the reaction H2O* → OH* + H* on Rh(211) precovered with 5.6 Cl per nm² (1.07 nm² cell) was studied in harmonic transition-state theory on optB88-vdW//rev-vdW-DF2 (remark: the same calculation in rev-vdW-DF2 missed its lab check on clean surfaces' barriers), where its log₁₀ of the forward rate constant k$_{f}$ (s⁻¹) at 200 °C equals 2.6, its log₁₀ of the forward rate constant k$_{f}$ (s⁻¹) at 300 °C equals 4.4, its log₁₀ of the forward rate constant k$_{f}$ (s⁻¹) at 400 °C equals 5.6, its lg(k$_{rev}$/s⁻¹) at 300 °C, site-normalised, unit coverages equals 7.8 and its log10 of the reactive sticking coefficient at 300 °C, neglecting site blocking by the layer equals -5.4.